Computed values

crystal & symmetry & system & method & remark & result \\
\hline
hafnium titanium nitride (HfTi₃N₄) & Pm3̄m, no. 221 & - & DFT (LDA) & doubtful: it includes the strain energy of another functional's geometry & formation energy -2.1 eV/atom \\
AuSn₂ intermetallic & Pnnm, no. 58 & biaxial ε_∥ = +3%, (010) plane & DFT-r2SCAN & without LO-TO splitting & highest zone-center phonon frequency 157 cm-1 \\
aluminum vanadium oxide (AlVO₄) & P2/c, no. 13 & - & RPA@r2SCAN & - & formation energy -2.7 eV/atom \\
HBr phase III & Cmc21 & at 0.5 GPa & GW (G0W0 from PBE) & - & computed band gap 7.3 eV \\